cubic intermetallic LiZrNiAl (F-43m, no. 216) by DFT-r2SCAN => mean Bader charge on lithium atoms 0.81 e, mean Bader charge on zirconium atoms 1.27 e, mean Bader charge on nickel atoms -2.34 e, mean Bader charge on aluminum atoms 0.26 e
trigonal intermetallic Ni2IrZn3 (P-3m1, no. 164) by DFT-r2SCAN => mean Bader charge on nickel atoms -0.11 e, mean Bader charge on iridium atoms -0.95 e, mean Bader charge on zinc atoms 0.39 e
Ac2BrF5 (Immm) by DFT-r2SCAN => mean Bader charge on actinium atoms 2.47 e, mean Bader charge on bromine atoms -0.77 e, mean Bader charge on fluorine atoms -0.83 e
triclinic intermetallic Ag5Al3 (P1, no. 1) by DFT-r2SCAN => mean Bader charge on silver atoms -0.53 e, mean Bader charge on aluminum atoms 0.88 e
tetragonal intermetallic CrZn2Ga (P4/mmm, no. 123) by DFT-r2SCAN => mean Bader charge on chromium atoms 0.60 e, mean Bader charge on zinc atoms -0.13 e, mean Bader charge on gallium atoms -0.34 e
tetragonal ordered Mg2.5Zn0.5Sn2 (P4/mmm, no. 123) by DFT-r2SCAN => mean Bader charge on magnesium atoms 1.48 e, mean Bader charge on zinc atoms -1.40 e, mean Bader charge on tin atoms -1.49 e
orthorhombic scandium nickel arsenide (Sc2Ni5As3) (Cmc2_1, no. 36) by DFT-r2SCAN => mean Bader charge on scandium atoms 1.58 e, mean Bader charge on nickel atoms -0.19 e, mean Bader charge on arsenic atoms -0.75 e
CaNiRhGe2 (I-4m2) by DFT-r2SCAN => mean Bader charge on calcium atoms 1.41 e, mean Bader charge on nickel atoms -0.17 e, mean Bader charge on rhodium atoms -0.71 e, mean Bader charge on germanium atoms -0.27 e